First-principles data

[DFT-r2SCAN] KNdPdO3 (space group C2/m), at 300 K: frequency at which the normalised accumulated lattice thermal conductivity reaches 50% = 53 1/cm, frequency at which the normalised accumulated lattice thermal conductivity reaches 90% = 196 1/cm
[DFT-r2SCAN] GaGeO3 (space group P-31m), at 300 K: frequency at which the normalised accumulated lattice thermal conductivity reaches 50% = 62 1/cm, frequency at which the normalised accumulated lattice thermal conductivity reaches 90% = 149 1/cm
[r2SCAN+U] monoclinic TiYO₃ (space group Cc), temp. 600 K: frequency at which the normalised accumulated lattice thermal conductivity reaches 50% = 62 1/cm, frequency at which the normalised accumulated lattice thermal conductivity reaches 90% = 172 1/cm
[r2SCAN+rVV10] Sc4Te5S (space group C2/m), at 600 K: frequency at which the normalised accumulated lattice thermal conductivity reaches 50% = 39 1/cm, frequency at which the normalised accumulated lattice thermal conductivity reaches 90% = 83 1/cm
[r2SCAN+U] rhombohedral IrNi₂MgO₆ (space group R3), temp. 600 K: frequency at which the normalised accumulated lattice thermal conductivity reaches 50% = 69 1/cm, frequency at which the normalised accumulated lattice thermal conductivity reaches 90% = 131 1/cm
[DFT-r2SCAN] hexagonal RhAuO₂ (space group P6₃/mmc), temp. 300 K: frequency at which the normalised accumulated lattice thermal conductivity reaches 50% = 111 1/cm, frequency at which the normalised accumulated lattice thermal conductivity reaches 90% = 233 1/cm
[r2SCAN+U] tetragonal TaRhNiO₆ (space group P4₂nm), temp. 300 K: frequency at which the normalised accumulated lattice thermal conductivity reaches 50% = 64 1/cm, frequency at which the normalised accumulated lattice thermal conductivity reaches 90% = 201 1/cm
[r2SCAN+rVV10] trigonal Mg₂SrSb₂ (space group P3̄m1), temp. 600 K: frequency at which the normalised accumulated lattice thermal conductivity reaches 50% = 60 1/cm, frequency at which the normalised accumulated lattice thermal conductivity reaches 90% = 95 1/cm